Computed values

Compound, Symmetry, Theory, Enthalpy of mixing ΔH_mix from the R3m end members Al₅AsSb₄ and Al₅AsP₄ [meV per atom]
Al5AsSbP3, Pm, AM05, 32.63